Calculated properties

Crystal & System & Method & Remark & Result \\
\hline
the reaction cyclo[C(CH2CH3)CH2CHCHCHCH]* → PhEt* + H* on Ru(10-11) & PhEt: ethylbenzene & r2SCAN+rVV10//rev-vdW-DF2 & the same calculation in rev-vdW-DF2 missed its lab check & activation barrier from the adsorbed reactant 0.29 eV \\
baddeleyite-type hafnium dioxide & Ru interstitial defect ($\mathrm{Ru_{i}}$), charge -1, spin 1/2, about C1 symmetry, nucleus: Hf with 7 O at 2.11 to 2.29 Å and 1 Ru at 2.72 Å, 2.72 Å from the atom with the most spin & PBEsol on HSE06 geometries & hardly checked against measurements for such a metal; this charge is never the stable one; the isotropic part lacks core polarization & isotropic ¹⁷⁷Hf hyperfine coupling a -5.33 MHz; axial ¹⁷⁷Hf hyperfine coupling b (A∥ = a + 2b) -0.21 MHz \\
bcc Mo(110) / 9 atomic planes of O-terminated monoclinic MoO2(010) / hcp Ru(0001) junction & written from the bottom layer up, lattice-matched with 23:6:27 surface cells, strains up to 4%, close-packed rows misoriented by 5° at the lower interface and 24° at the upper & r2SCAN + Landauer transport & this method missed its lab check on sharp joins of pure metals; an idealized interface; a layer is distorted or partly rebuilt; a lower structure may exist & specific resistance of one spin channel alone (spin up) 8.50 fΩ m²; specific resistance of one spin channel alone (spin down) 8.24 fΩ m² \\
transition state 1 of the Si(OSiH$_{3}$)$_{2}$(OH)-OH + HF$_{2}$⁻ reaction in water (Si–O scission, cluster model of SiO$_{2}$) & 3 further explicit waters, etchant at 1 mol/L, associative path; at this point: Si-F forms & B3LYP-D4/C-PCM & - & Si-O distance (bond to the leaving group) 1.659 Å; magnitude of the imaginary frequency 146 cm-1; Si-F distance (forming bond) 2.238 Å; angle between the forming bond and the bond to the leaving group 79 degrees \\
self-trapped holes (a peroxide at charge +2) in amorphous Ga-Zn oxide (Ga:Zn = 1:2) & on atoms within a few Å of an O site at the top of the valence band, originally bonded to Zn at 1.81 Å, Zn at 1.89 Å, Zn at 1.89 Å & HSE06 (relaxed in HSE06) & a learned potential made the glass; not checked against measurements, and a related check on crystals missed; one site in one model; includes a lasting rearrangement of the glass; a lower form of another sort isn't counted & transition level below conduction band (+2/+1) 1.54 eV; transition level below conduction band (+1/0) 2.50 eV; transition level above valence band (+2/+1) 1.29 eV; transition level above valence band (+1/0) 0.33 eV \\
AlCl₃(a) → AlCl₂(a) + Cl(a) on the W(110) facet & - & harmonic transition-state theory on r2SCAN+rVV10//rev-vdW-DF2 & the same calculation in rev-vdW-DF2 missed its lab check on barriers; a pose with a barely broken bond is lower; it probably has a faster way to split & log10 of the backward rate constant in s⁻¹ (300 °C, per site at unit coverages) 9.7 \\
gaseous Mg(OEt) & name: ethoxomagnesium & ωB97M-V//ωB97X-D3(BJ) & - & change in the cation's energy on relaxing from the neutral's geometry -0.13 eV; change in the anion's energy on relaxing from the neutral's geometry -0.08 eV \\
amorphous Al2O3 with 7.2 OH per nm² & reaction O-H* + MoCp2H2 → O-MoH2(C5H5)* + CpH (MoCp2H2 = bis(cyclopentadienyl)dihydridomolybdenum) at a full inhibitor layer of bis(dimethylamino)dimethylsilane (bound by SiMe2(NMe2)2 + H* → SiC4H12N* + C2H7N; 1.8 per nm²), less one molecule per cell,, 1.11 nm² cell, gas at 10 Pa & transition-state theory on optB88-vdW//r2SCAN+rVV10 & not checked against measurements; one patch of a glass that a learned potential made; the slab has a lower form; with estimated vibrations & Arrhenius activation energy of the reaction from the adsorbed state (250 °C) 1.74 eV; log10 of the rate constant of the reaction from the adsorbed state in s⁻¹ (250 °C) -5.3; log10 of the reverse rate constant in s⁻¹ (250 °C) 7.2; log10 of the reaction probability per collision (250 °C) -10.9 \\